Computed values

Within ωB97M-V//ωB97X-D3(BJ), gaseous Ru(acac)3 (name: tris(acetylacetonato)ruthenium) (remark: not checked against measurements) is found to have a VIE of 6.92 eV, an IE_ad of 6.69 eV, a vertical electron affinity EA_v of 1.33 eV, an adiabatic EA of 1.68 eV and an anion VDE of 1.76 eV.
gaseous Ru(allyl)Cl(CO) (name: (allyl)(carbonyl)chlororuthenium) was studied in B2GP-PLYP-D3(BJ)//ωB97X-D3(BJ) (remark: not checked against measurements), where its VIE equals 8.69 eV, its IE_ad equals 8.46 eV, its vertical electron affinity EA_v equals 0.68 eV, its adiabatic EA equals 1.59 eV and its anion VDE equals 3.12 eV.
Within PBE0-D3(BJ)//ωB97X-D3(BJ), gaseous InFCl2 (name: dichlorofluoroindium) (remark: not checked against measurements) is found to have a VIE of 11.76 eV, an IE_ad of 11.16 eV, a vertical electron affinity EA_v of 1.27 eV, an adiabatic EA of 2.45 eV and an anion VDE of 3.48 eV.
Within ωB97M-V//ωB97X-D3(BJ), gaseous [AlH3]2 (name: aluminium trihydride dimer) is found to have a VIE of 11.11 eV and an IE_ad of 9.65 eV.
Within ωB97M-V//ωB97X-D3(BJ), gaseous RhCp(CO)2 (name: dicarbonyl(cyclopentadienyl)rhodium) (remark: not checked against measurements) is found to have a VIE of 7.62 eV, an IE_ad of 7.28 eV, an adiabatic EA of 0.45 eV and an anion VDE of 1.31 eV.
Within CCSD(T)//ωB97X-D3(BJ), gaseous CF3OCF=CF2 (name: perfluoro(methyl vinyl ether)) is found to have a VIE of 10.74 eV, an IE_ad of 9.68 eV and an adiabatic EA of 0.25 eV.
gaseous Li(OH) (name: hydroxolithium) was studied in CCSD(T)//ωB97X-D3(BJ) (remark: not checked against measurements), where its VIE equals 9.24 eV, its IE_ad equals 8.80 eV and its vertical electron affinity EA_v equals 0.20 eV.
Within ωB97M-V//ωB97X-D3(BJ), gaseous Ti(SiMe3)Cl3 (name: trichloro(trimethylsilyl)titanium) (remark: not checked against measurements) is found to have a VIE of 8.72 eV, an ionization energy (adiabatic, cation rearranged) of 6.75 eV, a vertical electron affinity EA_v of 1.77 eV, an adiabatic EA of 2.40 eV and an anion VDE of 2.85 eV.
gaseous Cu(acac) (name: (acetylacetonato)copper) was studied in ωB97M-V//ωB97X-D3(BJ) (remark: not checked against measurements; the double hybrid and the other functionals disagree), where its VIE equals 8.13 eV and its IE_ad equals 7.74 eV.
Within r2SCAN-D4//ωB97X-D3(BJ), gaseous CrOF4 (name: tetrafluorooxochromium) (remark: not checked against measurements; the double hybrid and the other functionals disagree) is found to have a VIE of 13.58 eV and an ionization energy (adiabatic, cation rearranged) of 13.15 eV.
Within B2GP-PLYP-D3(BJ)//ωB97X-D3(BJ), gaseous ZnMe(iPr) (name: isopropyl(methyl)zinc) is found to have a VIE of 8.58 eV.
Within ωB97M-V//ωB97X-D3(BJ), gaseous InMe2(hfac) (name: (hexafluoroacetylacetonato)dimethylindium) (remark: not checked against measurements) is found to have a VIE of 9.46 eV, an IE_ad of 8.86 eV, a vertical electron affinity EA_v of 1.06 eV, an adiabatic EA of 1.73 eV and an anion VDE of 2.28 eV.
Within PBE0-D3(BJ)//ωB97X-D3(BJ), gaseous Ru(CO)3(PMe3) (name: tricarbonyl(trimethylphosphine)ruthenium) (remark: not checked against measurements) is found to have a VIE of 7.38 eV, an IE_ad of 6.50 eV, a vertical electron affinity EA_v of 0.73 eV, an adiabatic EA of 1.23 eV and an anion VDE of 1.99 eV.
gaseous Mo(SiMe3)F5 (name: pentafluoro(trimethylsilyl)molybdenum) was studied in ωB97M-V//ωB97X-D3(BJ) (remark: not checked against measurements; the neutral has a lower form), where its VIE equals 9.70 eV, its ionization energy (adiabatic, cation rearranged) equals 6.23 eV and its vertical electron affinity EA_v equals 2.41 eV.
Within PBE0-D3(BJ)//ωB97X-D3(BJ), gaseous OsBr3 (name: osmium tribromide) (remark: not checked against measurements) is found to have a VIE of 8.73 eV, an IE_ad of 8.37 eV, a vertical electron affinity EA_v of 2.64 eV, an adiabatic EA of 2.99 eV and an anion VDE of 3.51 eV.
Within ωB97M-V//ωB97X-D3(BJ), gaseous Co(SiCl3) (name: (trichlorosilyl)cobalt) (remark: not checked against measurements) is found to have a VIE of 8.54 eV.
Within CCSD(T)//ωB97X-D3(BJ), gaseous Sn(SiH3)2 (name: bis(silyl)tin) (remark: not checked against measurements) is found to have a VIE of 8.33 eV, an ionization energy (adiabatic, cation rearranged) of 7.44 eV, a vertical electron affinity EA_v of 1.75 eV, an adiabatic EA of 1.93 eV and an anion VDE of 2.04 eV.
Within CCSD(T)//ωB97X-D3(BJ), gaseous AsO2Br (name: bromodioxoarsenic) (remark: not checked against measurements) is found to have a VIE of 11.86 eV, an IE_ad of 11.38 eV, a vertical electron affinity EA_v of 1.42 eV, an adiabatic EA of 2.92 eV and an anion VDE of 3.80 eV.
Within CCSD(T)//ωB97X-D3(BJ), gaseous Rh(SiH3) (name: (silyl)rhodium) (remark: not checked against measurements; spin-contaminated) is found to have a VIE of 8.36 eV.
Within PBE0-D3(BJ)//ωB97X-D3(BJ), gaseous Re(OH)3 (name: trihydroxorhenium) (remark: not checked against measurements) is found to have a VIE of 7.62 eV, a vertical electron affinity EA_v of 0.33 eV, an adiabatic EA of 0.51 eV and an anion VDE of 1.46 eV.
gaseous GeMe3(CH2tBu) (name: trimethyl(neopentyl)germane) was studied in B2GP-PLYP-D3(BJ)//ωB97X-D3(BJ) (remark: not checked against measurements), where its VIE equals 9.41 eV and its IE_ad equals 8.43 eV.
Within CCSD(T)//ωB97X-D3(BJ), gaseous Ir(CO) (name: carbonyliridium) (remark: not checked against measurements) is found to have a VIE of 8.74 eV and an IE_ad of 8.68 eV.
gaseous Sb(CF3)Cl2 (name: dichloro(trifluoromethyl)antimony) was studied in r2SCAN-D4//ωB97X-D3(BJ) (remark: not checked against measurements), where its VIE equals 10.03 eV, its IE_ad equals 9.57 eV, its vertical electron affinity EA_v equals 0.64 eV, its adiabatic EA equals 2.06 eV and its anion VDE equals 3.58 eV.
gaseous LaO (name: lanthanum monoxide) was studied in ωB97M-V//ωB97X-D3(BJ) (remark: not checked against measurements), where its VIE equals 5.27 eV, its IE_ad equals 5.11 eV and its vertical electron affinity EA_v equals 1.02 eV.
Within B2GP-PLYP-D3(BJ)//ωB97X-D3(BJ), gaseous GaMe(NH2)2 (name: diamido(methyl)gallium) is found to have a VIE of 8.87 eV.
gaseous ZnCp (name: (cyclopentadienyl)zinc) was studied in r2SCAN-D4//ωB97X-D3(BJ) (remark: not checked against measurements), where its VIE equals 8.12 eV, its IE_ad equals 7.74 eV, its vertical electron affinity EA_v equals 1.19 eV, its adiabatic EA equals 1.73 eV and its anion VDE equals 2.65 eV.
gaseous As(OMe)2 (name: dimethoxoarsenic) was studied in r2SCAN-D4//ωB97X-D3(BJ) (remark: not checked against measurements), where its VIE equals 7.86 eV, its IE_ad equals 6.94 eV, its vertical electron affinity EA_v equals 0.58 eV, its adiabatic EA equals 0.87 eV and its anion VDE equals 1.01 eV.
gaseous c-C4H8 (name: cyclobutane) was studied in PBE0-D3(BJ)//ωB97X-D3(BJ), where its VIE equals 10.74 eV and its IE_ad equals 9.48 eV.
Within r2SCAN-D4//ωB97X-D3(BJ), gaseous SBr2 (name: sulfur dibromide) (remark: not checked against measurements) is found to have a VIE of 8.94 eV, a vertical electron affinity EA_v of 1.03 eV, an adiabatic EA of 2.46 eV and an anion VDE of 3.44 eV.
Within PBE0-D3(BJ)//ωB97X-D3(BJ), gaseous ZnH(CF3) (name: hydrido(trifluoromethyl)zinc) (remark: not checked against measurements) is found to have a VIE of 10.83 eV, an IE_ad of 9.96 eV, an adiabatic EA of 0.32 eV and an anion VDE of 1.30 eV.
gaseous TaOCl (name: chlorooxotantalum) was studied in r2SCAN-D4//ωB97X-D3(BJ) (remark: not checked against measurements; a ground state's spin is unsure; lacks the spin-orbit correction), where its VIE equals 7.98 eV, its IE_ad equals 7.83 eV, its vertical electron affinity EA_v equals 1.52 eV and its adiabatic EA equals 1.65 eV.
Within B2GP-PLYP-D3(BJ)//ωB97X-D3(BJ), gaseous SiF(NH2) (name: amidofluorosilicon) (remark: not checked against measurements) is found to have a VIE of 9.69 eV and an IE_ad of 9.22 eV.